Simulation summary

| compound | space group | theory | remark | elastic stiffness c11 [GPa] | elastic stiffness c12 [GPa] | elastic stiffness c13 [GPa] | elastic stiffness c33 [GPa] | elastic stiffness c44 [GPa] |
|---|---|---|---|---|---|---|---|---|
| YGa3Al2N6 | P-4m2 | PET-OMAD-S (machine-learned potential) | doubtful: the cell is unstable against strain in DFT | 313.1 | 57.60 | 136.7 | 225.2 | -122.7 |
| CaAuSi2 | P63/mmc | MACE-MPA-0 (machine-learned potential) | - | 107.3 | 121.0 | 32.74 | 61.42 | 20.10 |